[HSE06 ΔSCF on r²SCAN+rVV10 geometries] bare amorphous Al2O3, surface Al atom (bonded to 3 O, and to Cl of the adsorbate; 0.2 Å below the adsorbate-free surface's top heavy atom) beside reacted HfCl4 (split into Cl3Hf (on Al and O) and Cl (on Al)), coverage 0.90 per nm² (remark: its lab check passed, but had no case like this; one small patch, and a learned potential made the glass; other products may be lower): ΔBE(Al 2p3/2) vs. the substrate peak = 0.58 eV